Computed values

Crystal & System & Method & Remark & Segregation energy from a substitutional site in bulk NiSi (negative if bound) [eV] \\
\hline
Mg replacing Si at the (110) twin boundary in NiSi with the MnP structure & Si substitutional site, 1.0 Å off the boundary plane, 1 solute/0.68 nm² & DFT (r2SCAN) & not checked against measurements & 0.35 \\